{"compound": "GeMgTe3", "space_group": "Pm, no. 6", "method": "DFT (PBEsol)", "Mg–neighbour distance averaged over the 5 closest atoms [Å]": 2.896}